Formula  Theory  Shortest bond from adsorbate Al to surface Ru [Å]
Al adatom on Ru(10-11)  rev-vdW-DF2  2.50